Calculated properties

1. Ba₂ZnAl in R3m: HSE computed band gap 0.00 eV